Within r2SCAN meta-GGA, InGaZnO$_{4}$ (R3m) doped with zirconium to 4.9×10²⁰ atoms/cm³ (4% of the indium sites) (ordered host with separate Ga and Zn layers, neutral dopant array, undoped-host lattice parameters from r2SCAN, site point group 3m) (remark: not checked against measurements) is found to have a ⟨d$_{NN}$⟩ around Zr of 2.140 Å, a minimum nearest-neighbor bond length d$_{min}$ of Zr of 2.107 Å, a maximum Zr–ligand bond length of 2.174 Å, a Zr off-centering distance of 0.22 Å and an average nearest-neighbor distance of the replaced atom in the undoped crystal of 2.188 Å.

Within r2SCAN meta-GGA, Cr migration by the interstitial mechanism in α-quartz GeO2 (P3121) (path: the lowest for long-range travel along one line, charge +3) (remark: a rival form or path lies close; the supercell may bias an open shell's anisotropy; not checked against measurements) is found to have a ΔP$_{min}$, lowest principal value of the transition-state elastic dipole tensor less the orientational average of the ground-state one (P > 0 for expansion) of -1.0 eV, an intermediate principal component of the activation elastic dipole, saddle point minus orientation-averaged ground state (positive if it expands the crystal) of 0.9 eV and a largest principal value of the saddle-point elastic dipole tensor relative to the orientationally averaged ground-state dipole tensor (positive for lattice expansion) of 2.5 eV.

The band of the symmetric C-H stretch of CH3 bonded to Si (3 modes per cell) at the reacting site after the step N-H* + SiMe3(NMe2) → N-SiMe3* + HNMe2 on monoclinic HfO$_{2}$(001) surface after amination, with 3.8 bridging NH$_{2}$ per nm² and 3.8 bridging OH per nm² (in-plane cell area of 1.1 nm²) was studied in DFT (PBEsol) (remark: such values missed their lab check in r2SCAN+rVV10; the product may have lower forms), where its intensity-weighted centroid of the harmonic frequencies equals 2943 cm-1.

An O atom (in ClMoO2; bonded to Mo) of reacted MoO2Cl2 (split into ClMoO2 (on O and Zn) and Cl (on Zn)) on bare (10$\bar{1}$0) facet of hexagonal wurtzite ZnO (coverage 0.75 × 10¹⁴ cm⁻²) was studied in PBEsol ΔSCF on r²SCAN+rVV10 geometries (remark: its lab check passed, but had no case like this; other products may be lower), where its BE(O 1s) relative to E$_{vac}$ of the surface prior to adsorption (single-line experimental calibration) equals 535.88 eV and its O 1s binding energy shift relative to the substrate peak equals 0.27 eV.